Computed values

Calculations on Zn substituting for Mn (10-fold site) in MnRhBi3 (space group C2/m) (1 in 6) with PET-OMat-S (machine-learned potential) yield a substitution energy of -0.6 eV.